We ran hybrid DFT (HSE06) on AuSb2O6 (#136) and found that its calculated minimum direct band gap is 0.18 eV.

We ran hybrid DFT (HSE06) on BiKO2 (#15) and found that its calculated minimum direct band gap is 2.72 eV, its calculated band-gap energy (incl. SOC) is 2.69 eV and its calculated direct band gap with SOC is 2.69 eV.

When NpHgRb2Cl6 (#148) is calculated with hybrid DFT (HSE06), the calculated minimum direct band gap is 2.18 eV.

We ran hybrid DFT (HSE06) on RbAuCl2 (P63/mmc) and found that its calculated minimum direct band gap is 4.99 eV, its calculated band-gap energy (incl. SOC) is 4.73 eV and its calculated direct band gap with SOC is 4.73 eV.

When RbFeRu2O8 (C2/m) is calculated with hybrid DFT (HSE06), the calculated minimum direct band gap is 1.78 eV.

We ran r2SCAN+U on LiFeV(P2O7)2 (P1) and found that its calculated minimum direct band gap is 1.39 eV.

When CrLa2O2Se2 (#2) is calculated with hybrid DFT (HSE06), the calculated minimum direct band gap is 2.14 eV.

When HgZrAs2O8 (#12) is calculated with DFT (r2SCAN), the calculated minimum direct band gap is 3.70 eV and the calculated band-gap energy (incl. SOC) is 3.43 eV.

We ran hybrid DFT (HSE06) on Ba3Si2P4 (#15) and found that its calculated minimum direct band gap is 1.55 eV and its calculated band-gap energy (incl. SOC) is 1.24 eV.

We ran hybrid DFT (HSE06) on CaY3Ti4O12 (P1) and found that its calculated minimum direct band gap is 1.72 eV.

When Pb2MnWO6 (Pnma) is calculated with hybrid DFT (HSE06), the calculated minimum direct band gap is 3.12 eV and the calculated band-gap energy (incl. SOC) is 2.98 eV.

When WTi3Bi6O18 (#1) is calculated with hybrid DFT (HSE06), the calculated minimum direct band gap is 3.75 eV, the calculated band-gap energy (incl. SOC) is 3.51 eV and the calculated direct band gap with SOC is 3.67 eV.

When orthorhombic lutetium molybdate is calculated with hybrid DFT (HSE06), the calculated minimum direct band gap is 5.55 eV and the calculated band-gap energy (incl. SOC) is 5.32 eV.

When GeSiO4 (#152) is calculated with hybrid DFT (HSE06), the calculated minimum direct band gap is 6.61 eV and the calculated band-gap energy (incl. SOC) is 6.51 eV.

When Y2BaTe4 (#62) is calculated with hybrid DFT (HSE06), the calculated minimum direct band gap is 1.41 eV, the calculated band-gap energy (incl. SOC) is 1.17 eV and the calculated direct band gap with SOC is 1.17 eV.

We ran GW (G₀W₀@r2SCAN) on TeSe2 (#5) and found that its calculated minimum direct band gap is 1.26 eV, its quasiparticle renormalization factor Z at the VBM is 0.75, its QP weight at the CBM is 0.75, its calculated band-gap energy (incl. SOC) is 1.09 eV and its calculated direct band gap with SOC is 1.13 eV.